Computed values

Q: What does r2SCAN give for Ta (space group Im-3m) (remark: not checked against measurements)?
A: The ballistic conductance per area (across the (001) plane) is 1.77 ×10¹⁵ S/m², the ballistic conductance per area (across the (110) plane) is 1.71 ×10¹⁵ S/m², the ballistic conductance per area (across the (111) plane) is 1.72 ×10¹⁵ S/m² and the ballistic conductance per area (mean over all planes) is 1.73 ×10¹⁵ S/m².

Task: estimate the r2SCAN result for a Zn atom (neighbours O at 1.87, 1.89, 2.13 and 2.18 Å; nearest metal Zn at 2.85 Å; 2.38 Å from the defect) at an O vacancy (charge +2; the missing O was bonded to 1 In, 2 Ga and 1 Zn; nearest metals In at 2.2 Å, Zn at 2.4 Å, Ga at 2.5 Å, Ga at 2.8 Å and In at 3.1 Å) in InGaZnO4 quenched into the amorphous state at 3 K ps⁻¹ (remark: not checked against measurements; a learned potential made the glass; without the cell's charged background, about 0.2 eV higher per unit of positive charge; with the core hole its sign may differ).
Answer: initial-state Zn 1s binding-energy shift (relative to its element's mean in the defect-free film) 0.73 eV and initial-state Zn 1s binding-energy shift (relative to the same atom without the defect) 0.74 eV

Q: What does ωB97M-V/SMD//B3LYP-D4 with 12 explicit outer waters plus a DLPNO-CCSD(T) correction found without them give for the aqueous equilibrium C5H10NO2⁺ ⇌ C5H9NO2 + H⁺ (ligand, in any protonation state: L-prolinate) (remark: the method's mean absolute error on like measurements is 1.0 log units)?
A: The pKa at 25 °C is 0.7.

Q: What does CCSD(T)//ωB97X-D3(BJ) give for the gas-phase ion-pair formation e⁻ + AsH2Me → AsHMe⁺ + H⁻ + e⁻ (remark: not checked against measurements)?
A: The thermochemical threshold energy at 0 K is 10.86 eV.

Task: estimate the r2SCAN on r2SCAN+rVV10 geometries result for one Xe atom in methyl-terminated OSG (SiCOH) with Me/Si ≈ 0.33 (Si30C10O55H30 cell) (most stable location in one simulation box, center-to-nearest-atom distance in undisturbed glass: 3.25 Å, shortest contact: Xe···H 3.30 Å) (remark: not checked against measurements; the glass is a bond-switching model).
Answer: solution energy (from the free gas, negative if bound) -0.08 eV

Task: estimate the LDA result for tetragonal (P42/nmc) ZrO2 doped with Mo on 6.25% of the cation sites and charge-compensating vacancies on 3.12% of the cation sites (cell and ions relaxed to zero stress, single Zr29Mo2O64 SQS cell) (remark: not checked against measurements).
Answer: calculated band gap (counting any defect levels) 2.08 eV

Q: What does HSE06 on r2SCAN+rVV10 geometries give for polar orthorhombic (Pca21) Hf0.5Zr0.5O2 with Ce on 6.25% of the cation sites (stress-free, one quasi-random Hf15Zr15Ce2O64 cell, uniform polarization reversal through the tetragonal structure) (remark: not checked against measurements)?
A: The switching barrier is 48.9 meV per formula unit.

Task: estimate the PBEsol result for Rh3LuB2 (space group P6/mmm, hexagonal) (remark: not checked against measurements).
Answer: squared Drude plasma energy (along a) 7.45 eV² and squared Drude plasma energy (along c) 58.1 eV²

Q: What does r2SCAN give for C on O's site in monoclinic HfO2 (space group P21/c) (charge +3, at a 3-fold site of O, C1 symmetry, local vibrational mode: the 2nd highest of 2, an asymmetric O-C-O stretch) (remark: its lab check passed, but had no case like this)?
A: The isotope shift of the harmonic wavenumber (¹³C in place of ¹²C at the defect's C) is -23.0 cm-1 and the isotope shift of the harmonic wavenumber (¹⁸O in place of ¹⁶O at an O 1.41 Å from the defect's C) is -13.3 cm-1.

Task: estimate the PBEsol on HSE06 geometries result for Mg_Hf in ordered Hf0.5Zr0.5O2 (space group Pc, monoclinic) (polar orthorhombic phase, Hf and Zr in alternate (001) planes, charge -1, spin 1/2, about C1 symmetry, nucleus: O with 1 Hf at 1.99 Å, 1 Zr at 2.08 Å and 1 Mg at 2.16 Å, 2.67 Å from the atom with the most spin).
Answer: isotropic ¹⁷O hyperfine coupling a -5.80 MHz, axial ¹⁷O hyperfine coupling b (A∥ = a + 2b) -14.2 MHz, quadrupole coupling eQVzz/h of ¹⁷O -0.25 MHz and net spin on the atom (in its Voronoi cell) 0.091 electrons

Q: What does r2SCAN+rVV10 give for CH2F2 adsorbed on amorphous SiO2 with 4.1 OH per nm² (coverage 0.69 per nm², intact) (remark: one small patch, and a learned potential made the glass; the surface is metastable, as it has a lower form)?
A: The net Bader charge on the adsorbate is 0.00 e and the vacuum level shift on adsorption is 0.19 eV.

Task: estimate the RPBE result for TiN(111), with a full layer of O in the places of the next N, and H on one O in three (remark: an idealized termination).
Answer: work function 3.57 eV